Simulation summary

At the ωB97X-D3(BJ) level, gaseous NbF4(OtBu)⁺ (doublet, in loosely held pieces, cation of: (tert-butoxo)tetrafluoroniobium) shows a shortest Nb–F distance of 1.842 Å and a R_Nb–O of 4.002 Å.